[LDA] Mo4S3Se5 (P3m1), P substituting for Se (site 5 of 5), 20% P (remark: doubtful): net spin magnetic moment per cell = 0.416 μB, largest on-site spin moment = 0.128 μB
[PBEsol] GaAlO3 (Cm): mean separation ⟨d⟩ between gallium and its 4 closest neighbors = 1.893 angstrom
[r2SCAN] W2TaMoSe8, isolated sheet: electron work function = 5.5 eV
[PBEsol] B1 hafnium(III) nitride, (001) surface plane, 9.0 Å thick film: surface formation energy = 1.8 J/m2
[PBE+D3(BJ)] Mo2Se3Te (P3m1, trigonal), indium substituting for molybdenum (next to 6 Se), 1-in-8 replacement: lattice parameter a = 3.409 angstrom, lattice constant c = 12.78 angstrom, ⟨d⟩ from the doped site to its 6 NNs = 2.692 angstrom, volume change per atom = 3.271 %
[HSE06@PBE] B-ditantalum pentoxide, (001) surface plane, 8.0 Å thick film: electron affinity χ = 4.6 eV [measured: Ta2O5 (phase not stated): electron affinity 3.3 eV]
[PBEsol+D3(BJ)] cadmium tin diphosphide (R3m, rhombohedral), (11-20) surface plane, 4.2 Å thick film: electron affinity χ = 4.2 eV [measured: CdSnP2 (chalcopyrite, I-42d): electron affinity 4.41 eV]
[PBEsol] CrB-type ZrNi, (010) surface plane, 9.9 Å thick film: surface formation energy = 1.7 J/m2
[PBEsol] InGa4As4Sb (R3m, rhombohedral): lattice parameter a = 4.132 angstrom, lattice constant c = 50.65 angstrom, crystal density = 5.421 g/cm^3, ⟨dNN⟩ = 2.487 angstrom, shortest interatomic contact = 2.432 angstrom
[LDA] hafnium(IV) oxide (Pbca, orthorhombic), (001) surface plane, 10.2 Å thick film: electron affinity χ = 4.1 eV [measured: HfO2 (phase not stated): electron affinity 2.5 eV]
[optB88-vdW] CdZnSnO4 (Imma, orthorhombic): atomic volume = 13 Å³ per atom
[PBE] SnGeO4 (I41/a), (001) surface, 8.0 Å film (remark: doubtful: it includes the strain energy of another functional's geometry): surface formation energy = 0.5 J/m2
[PBEsol] CdZnS2 (P-4m2, tetragonal), neutral cadmium-on-zinc antisite, 32 atoms/cell: calculated widest band gap in the vicinity of the Fermi level = 1.359 eV, calculated energy separation between the highest filled and lowest empty states = 1.359 eV
[PBE0@PBE] Cd2SeTe (P3m1, trigonal), (11-20) surface plane, 8.9 Å thick film: calculated lowest direct bandgap = 2.928 eV
[PBEsol] CsRb3Cl4 (Im-3m, cubic): formation energy from the elements = -1.9 eV per atom
[PBE] Sn2S3Se (Imm2, orthorhombic), iodine substituting for selenium, 1-in-4 replacement: lattice parameter a = 7.531 angstrom, length of lattice vector b = 7.707 angstrom, lattice constant c = 10.73 angstrom, ⟨d⟩ from the doped site to its 3 NNs = 3.082 angstrom, volume change per atom = 2.327 %